{"compound": "iron (Fe)", "system": "(110) thin film, about 14 Å thick", "method": "DFT (LDA)", "calculated band gap [eV]": 0.00}
{"compound": "trigonal TaZrCN", "space_group": "P3m1", "system": "neutral vacancy on the tantalum sublattice, 36-atom cell", "method": "DFT-PBE", "mean outward displacement of first-shell atoms from the defect site [Å]": 0.105, "maximum displacement of a host atom from its unrelaxed position [Å]": 0.149}
{"compound": "orthorhombic Sn3VO8", "space_group": "Immm", "method": "DFT-PBE", "maximum spin magnetic moment on a single atom [Bohr magnetons]": 0.973, "ΔE_mix vs. P42/mnm VO2 and P42/mnm SnO2 [meV per atom]": 39.22}
{"compound": "Ti2Pt2GeSi", "space_group": "R3m", "method": "MACE-MPA-0+D3(BJ) (machine-learned potential)", "second-order elastic constant C44 [GPa]": 55.51}
{"compound": "TaSi3C4", "space_group": "P3m1", "method": "GFN1-xTB (tight binding)", "mean atomic volume [Å3/atom]": 11.9}
{"compound": "(110) zinc-blende aluminum phosphide surface", "space_group": "F-43m", "system": "9.7 Å film", "method": "r2SCAN+rVV10", "surface energy σ [J/m²]": 1.18}
{"compound": "PbCdTe2", "space_group": "R-3m", "system": "neutral Pb-on-Cd antisite, 28-atom cell, from the pure elements", "method": "DFT-PBEsol", "formation energy E_f [eV]": -0.16}
{"compound": "orthorhombic TiHfSi4", "space_group": "Amm2", "method": "DFT-PBE", "enthalpy of formation [eV/atom]": -0.56}
{"compound": "trigonal Mo3WSe6Te2", "space_group": "P3m1", "system": "bismuth dopant on a tellurium site (site 1 of 2), 1 in 6", "method": "PBE+D3(BJ)", "ΔE_sub [eV]": 1.24}
{"compound": "monoclinic Cr5W2", "space_group": "C2/m", "method": "optB88-vdW", "remark": "doubtful: it includes the strain energy of another functional's geometry", "enthalpy of formation [eV/atom]": 0.10}
{"compound": "(100) high-temperature tetragonal niobium oxyphosphate surface", "system": "12.9 Å film", "method": "DFT-PBEsol", "conduction band minimum below the vacuum level [eV]": 5.40}
{"compound": "(100) tetragonal Ga3AsSb2 surface", "space_group": "I-4m2", "system": "6.3 Å film", "method": "PET-OMat-S+D3(BJ) (machine-learned potential)", "surface energy σ [J/m²]": 0.71}